{"compound": "monoclinic arsenic(III) selenide (As2Se3)", "space_group": "No. 12", "system": "substitutional beryllium impurity at the arsenic site (Be_As), on the 4i site with 6 Se neighbours at a mean 2.68 Å", "method": "DD-RSH-CAM", "distance from the Be atom to its nearest neighbour, Se (charge +1) [Å]": 2.17, "displacement of the Be atom from the lattice site (charge +1) [Å]": 0.67, "distance from the Be atom to its nearest neighbour, Se (charge -1) [Å]": 2.23, "displacement of the Be atom from the lattice site (charge -1) [Å]": 0.67}